Calculated properties

compound & case & theory & shortest bond length O-Sn [Å] & longest bond length O-Sn [Å] \\
\hline
hydroxylated rutile SnO2(110), with 4.7 terminal OH and 4.7 bridging OH per nm² & surface O atom (bonded to 3 Sn; 1.8 Å below the surface's top heavy atom; one of 6 alike) & r2SCAN+rVV10 & 2.05 & 2.09 \\